{"compound": "W growth on W(110) by thermal ALD with W((CH₃)₃CN)2(N(CH₃)₂)2, then an O₂ dose, then a H₂ dose", "system": "doses: 10 Pa for 2 s then 100 Pa for 10 s then 100 Pa for 10 s, with 5 s purges", "method": "a mean-field microkinetic model on r2SCAN+rVV10//rev-vdW-DF2 (worse than guessing on published processes)", "remark": "this model missed its lab check; the model has no sink for the precursor's carbon, so any that stays limits growth; saturation is unsure, as dense layers rebuild the surface; no growth of W, with solid W17O47 favoured; that may be false, as this functional puts deposition too far uphill", "net W deposition per ALD cycle at 200 °C [atoms/nm²]": 0.00, "net W deposition per ALD cycle at 300 °C [atoms/nm²]": 0.00}